Computed values

## barium strontium yttrium oxide (Ba$_2$SrYO$_4$) [#10]
r2SCAN meta-GGA results
principal EFG component V$_{zz}$ at the Sr site: 7.29 ×10²¹ V/m²
EFG asymmetry parameter η at the Sr site: 0.80
absolute value of the nuclear quadrupole coupling constant of strontium: 53.8 MHz
highest-frequency Sr NQR line: 8.48 MHz
principal EFG component V$_{zz}$ at the Y site: 6.68 ×10²¹ V/m²
EFG asymmetry parameter η at the Y site: 0.34

## Nb2InB [P63/mmc]
r2SCAN meta-GGA results
partial DOS of Nb 4d states at E$_F$ per eV and Nb atom: 0.43
partial DOS of In 5s states at E$_F$ per eV and In atom: 0.006
partial DOS of In 5p states at E$_F$ per eV and In atom: 0.084
partial DOS of B 2p states at E$_F$ per eV and B atom: 0.021

## GaY$_4$AsSe$_2$ [#10]
r2SCAN meta-GGA results
Re(ε) at 633 nm: 3.6
ε$_2$ at 633 nm: 8.4

## Cu-Zn-Al compound Cu$_3$ZnAl$_2$ [#74]
r2SCAN meta-GGA results
C$_{44}$: 118 GPa
C$_{55}$: 14.5 GPa
C$_{66}$: 118 GPa